First-principles data

ωB97X-D3(BJ) predicts that the protonolysis reaction SiHCl<sub>2</sub>F(g) + HF(g) → SiCl<sub>2</sub>F<sub>2</sub>(g) + H<sub>2</sub>(g) has an internuclear separation of the reacting Si–H bond in the first reactant of 1.47 angstrom, a first-reactant Mayer bond order for the Si–H bond that undergoes reaction of 0.95, a Hirshfeld stockholder charge of the first reactant's silicon atom of 0.43 e, a length of the reacting H–F bond in the second reactant of 0.93 angstrom and a second-reactant Mayer bond order for the H–F bond that undergoes reaction of 0.97.